Simulation summary

Within r²SCAN, rhombohedral Sr2InRh3O8 [R3m] is found to have an indium 5s occupation number per atom of 0.6, an occupied In 5s band center relative to the valence band maximum of -5.81 eV, an indium 5p occupation number per atom of 0.7, an occupied In 5p band center relative to the valence band maximum of -5.22 eV, a rhodium 4d occupation number per atom of 7.3 and an occupied Rh 4d band center relative to the valence band maximum of -2.32 eV.
cubic K2LaAtO6 [Fm-3m] was studied in r²SCAN, where its energy above the convex hull equals 0.0 meV per atom, its ρ equals 5.29 g/cm3 and its formation energy with SOC equals -1.646 eV atom⁻¹.
tetragonal K2OsCl4F2 [I4/mmm] was studied in r²SCAN+rVV10, where its formation energy per atom equals -1.8 eV atom⁻¹.
Within r²SCAN, orthorhombic ErPdAs [Pnma] (remark: metallic, and in good metals electrons carry most of the heat) is found to have a K/G of 2.10, a compressional wave velocity of 4.36 km s⁻¹, a transverse sound velocity of 2.36 km s⁻¹, a mean sound velocity vm of 2.63 km s⁻¹, a Debye temperature of 295 K and a minimum lattice thermal conductivity κ_min of 0.72 W m⁻¹ K⁻¹.
tetragonal FeCoGaAl [I-4m2] was studied in r²SCAN, where its iron 3d occupation number per atom equals 6.9, its mean energy of the filled iron 3d states measured from the Fermi level equals -2.48 eV, its cobalt 3d occupation number per atom equals 8.0, its mean energy of the filled cobalt 3d states measured from the Fermi level equals -1.98 eV, its gallium 4s occupation number per atom equals 1.0 and its mean energy of the filled gallium 4s states measured from the Fermi level equals -8.00 eV.
Ti4NiRh3 [P4/mmm] was studied in r²SCAN, where its ⟨V_Bader⟩(Ti) equals 9.7 Å^3, its ⟨V_Bader⟩(Ni) equals 16.4 Å^3 and its ⟨V_Bader⟩(Rh) equals 19.9 Å^3.
Within r²SCAN, cubic HfZrCoRh [F-43m] is found to have a shortest Hf–Co distance of 2.80 Å, a shortest Hf–Rh distance of 2.80 Å and a shortest Zr–Co distance of 2.80 Å.
monoclinic Li3Pm2DyS6 [C2/m] was studied in r²SCAN (remark: 4f levels left out), where its energy above the convex hull equals 5 meV per atom and its ρ equals 4.31 g/cm3.
Within GW (G0W0 from r²SCAN), CaMgO2 [Pmmn] is found to have a computed smallest direct gap of 7.00 eV, a quasiparticle weight at the valence band maximum of 0.79 and a quasiparticle weight at the conduction band minimum of 0.85.
Within r²SCAN, tetragonal La4YMg5 [P4/mmm] is found to have a Fermi-level DOS projected onto La 5d orbitals (per eV per La atom) of 1.58, a Fermi-level DOS projected onto La 4f orbitals (per eV per La atom) of 0.11 and a Fermi-level DOS projected onto Y 4d orbitals (per eV per Y atom) of 1.52.
hexagonal FeCo6Ge [P-6m2] was studied in r²SCAN, where its real permittivity ε′ at 633 nm equals -6.9 and its imaginary part of the relative permittivity at 633 nm equals 27.
tetragonal HfMoAl6 [P4/mmm] was studied in r²SCAN, where its formation energy per atom equals -0.4 eV atom⁻¹.
Within r²SCAN, tetragonal HfZrAg4 [P4/mmm] is found to have an absorption cross section per unit volume of a small sphere in water from 400 to 700 nm of 17 μm²/μm³ and an absorption cross section per unit volume of a small sphere in water from 700 to 1350 nm of 4.9 μm²/μm³.
Within r²SCAN, Ba4PoO6 [R-3c] is found to have a barium 5p occupation number per atom of 5.9, an occupied Ba 5p band center relative to the valence band maximum of -11.89 eV, a polonium 6p occupation number per atom of 1.8, an occupied Po 6p band center relative to the valence band maximum of -4.45 eV, an oxygen 2p occupation number per atom of 5.2 and an occupied O 2p band center relative to the valence band maximum of -2.13 eV.
RbKMgH4 [Cmcm] was studied in HSE, where its computed smallest direct gap equals 4.71 eV and its computed energy gap including spin-orbit interaction equals 4.38 eV.
Within r²SCAN, rhombohedral Cs3Rh2O6 [R-3] is found to have a computed bandgap energy of 0.0 eV.
Within r²SCAN, tetragonal PrMn2Si2 [I4/mmm] is found to have an unscreened Drude ħω_p of 2.45 eV, a minimum unscreened ħω_p over polarizations of 2.23 eV, a lowest-energy plasmon of 15.30 eV, a solar absorptance of an opaque sample of 52 %, a visible light transmission (VLT) through a 10 nm film of 21 % and an energy width ΔE of the hyperbolic window of 0.00 eV.
Within r²SCAN+U, PrVO3 [P21/c] (remark: 4f levels left out; 4f moments left out) is found to have a bandgap pressure coefficient αP of -8.5 meV/GPa, a computed volumetric deformation potential of the energy gap of 1.55 eV, a computed direct-gap volume deformation potential aV of 1.44 eV, a fractional change in magnetic moment per fractional change in volume of 0.28 and a B of 182 GPa.
Nb2V3Fe [R-3m] was studied in r²SCAN, where its B0 equals 192 GPa.
Within r²SCAN, monoclinic Ca2ZnAl2 [C2/m] is found to have an energy width ΔE of the hyperbolic window of 0.00 eV and an interband ε2 averaged over 800–2500 nm of 31.
rhombohedral K2MnSnBr6 [R-3] was studied in r²SCAN+U+rVV10, where its shortest Mn–Br distance equals 2.68 Å, its shortest Sn–Br distance equals 2.94 Å and its shortest K–Br distance equals 3.24 Å.
Within r²SCAN, YNbFe2 [P4/mmm] is found to have a Vzz at the Y nucleus of -9.79 ×10²¹ V/m², a ηQ(Y) of 0.08, a Vzz at the Nb nucleus of 9.11 ×10²¹ V/m², a ηQ(Nb) of 0.06, a Nb NQCC (absolute value) of 70.5 MHz and a max. NQR freq. (Nb) of 11.7 MHz.
Within r²SCAN+rVV10, trigonal Tl2SnTeO6 [P-31c] is found to have a splitting of the top two valence bands of 0.61 eV.
cubic Rb2NaCdF6 [Fm-3m] was studied in r²SCAN, where its saturation magnetisation μ_0M_s equals 0.071 T and its electron spin polarisation at εF equals -100 %.
rhombohedral Sc4AgAuGa2 [R-3m] was studied in r²SCAN, where its computed bandgap energy equals 0.0 eV.
triclinic TlPuO3(SeO3) [P1] was studied in r²SCAN+U, where its absolute value of the spin moment μS at the Pu site (SOC included) equals 1.01 μB.
Within r²SCAN, monoclinic Sr3Ni2Zn4 [C2/m] is found to have an energy width ΔE of the hyperbolic window of 0.00 eV and an interband ε2 averaged over 800–2500 nm of 35.
Within r²SCAN+U shifted to the HSE06 gap, monoclinic Rb7Fe2O8 [P21/c] is found to have a computed absorption onset energy minus bandgap of 0.01 eV, an optical absorption edge at 10 μm⁻¹ (direct transitions only) of 1.63 eV, an α at 589 nm (direct transitions only) of 0.80 per μm and a η_max of an ideal 0.5 μm thick solar cell (direct transitions only) of 27.3 %.
Within r²SCAN, BaMgCu2 [P63/mmc] (remark: metallic, and in good metals electrons carry most of the heat) is found to have a K/G of 2.80, a compressional wave velocity of 3.45 km s⁻¹, a transverse sound velocity of 1.70 km s⁻¹, a mean sound velocity vm of 1.91 km s⁻¹, a Debye temperature of 195 K and a minimum lattice thermal conductivity κ_min of 0.45 W m⁻¹ K⁻¹.
Within r²SCAN, orthorhombic Ni2BiAs [Pbcm] is found to have an As NQCC (absolute value) of 19.1 MHz and a max. NQR freq. (As) of 10.5 MHz.
Within r²SCAN, tetragonal Ca2LaSnN [P4/mmm] is found to have an elastic stiffness constant C11 of 126 GPa, an elastic stiffness constant C12 of 34.5 GPa, an elastic stiffness constant C13 of 33.0 GPa, an elastic stiffness constant C33 of 147 GPa, an elastic stiffness constant C44 of 52.2 GPa and an elastic stiffness constant C66 of 60.6 GPa.
Within r²SCAN+rVV10, triclinic C3H3O2N4I [P-1] is found to have a bandgap pressure coefficient αP of -278 meV/GPa, a computed volumetric deformation potential of the energy gap of 3.60 eV, a computed direct-gap volume deformation potential aV of 3.59 eV and a B of 12.9 GPa.